Simulation summary

3R-AgCrO₂, start: HSE06 by spin-polarised G₀W₀@HSE06 => energy of the lowest unoccupied d state relative to the CBM (G0W0 on HSE06) 0.20 eV
FeAuF6 (space group R-3), start: HSE06 by spin-polarised G₀W₀@HSE06 => energy of the lowest unoccupied d state relative to the CBM (G0W0 on HSE06) 0.00 eV
F₅HMn₃ (space group Pmn2₁, #31), start: HSE06 by spin-polarised G₀W₀@HSE06 => energy of the lowest unoccupied d state relative to the CBM (G0W0 on HSE06) 0.06 eV
MnO₃Sc (space group Cc, #9), start: HSE06 by spin-polarised G₀W₀@HSE06 => energy of the lowest unoccupied d state relative to the CBM (G0W0 on HSE06) 0.00 eV